1. Ba<sub>2</sub>NbZrO<sub>6</sub> (space group P4/mmm): PBE volumetric mass density 6.291 g cm⁻³, average nearest-neighbor distance 2.247 Å, lattice parameter a 4.181 Å, c-axis lattice parameter 8.378 Å, mean distance d<sub>avg</sub> of the 12 nearest atoms from the Ba site 2.958 Å
2. WGeO<sub>4</sub> (space group P2<sub>1</sub>3): r2SCAN volumetric mass density 5.536 g cm⁻³, average nearest-neighbor distance 1.809 Å, lattice parameter a 7.272 Å, minimum nearest-neighbour distance for W 1.745 Å
3. CdGa2Se4 (space group Aem2): PBEsol volumetric mass density 5.341 g cm⁻³, average nearest-neighbor distance 2.433 Å, lattice parameter a 8.095 Å, length of lattice vector b 7.948 Å, c-axis lattice parameter 10.97 Å; vs experimental value: CdGa2Se4 (defect chalcopyrite, I-4): density = 5.32 g/cm³
4. BaCaHf<sub>2</sub>O<sub>6</sub> (space group Amm2): r2SCAN volumetric mass density 7.383 g cm⁻³, average nearest-neighbor distance 2.156 Å, lattice parameter a 8.244 Å, length of lattice vector b 5.822 Å, c-axis lattice parameter 5.908 Å, mean distance d<sub>avg</sub> of the 6 nearest atoms from the Hf site 2.074 Å